According to r2SCAN+rVV10, an isolated slab with 8 metal-atom layers built from bulk P42/nmc ZrO₂ in the (112) orientation (orientation given for a 3.6 × 3.6 × 5.2 Å bulk cell, each surface with 1 NH in place of 1 O per 37 Å²) (remark: not checked against measurements; it may have no barrier to the lower form; only metastable) has a surface stress component parallel to the 5.08 Å lattice vector (positive = tensile) of -2.17 N/m, a surface stress in the in-plane direction orthogonal to the 5.08 Å edge of the surface cell (positive values tensile) of 7.01 N/m and an absolute value of the shear surface stress τ_xy with x parallel to the 5.08 Å lattice vector of 0.04 N/m.